- Al2Ga4P5As (P1): SCAN+rVV10 (remark: doubtful: it includes the strain energy of another functional's geometry) mixing energy relative to Ga$_{6}$P$_{5}$As and Al$_{6}$P$_{5}$As in the C2 structure 5.225 meV atom⁻¹